First-principles data

Compound; Theory; Ni-L bond length in the reactant (L = leaving ligand, bound through Br) [angstrom]; Total Mayer-Wiberg bond order to the leaving ligand; Relaxed force constant of the bond that breaks [N/m]; Bader charge of the leaving ligand in the reactant [e]; Electronic bond dissociation energy without fragment relaxation [kJ/mol]
gas-phase reaction NiBr2 → NiBr + Br; PBE0-D3(BJ); 2.190; 0.77; 224; -0.47; 336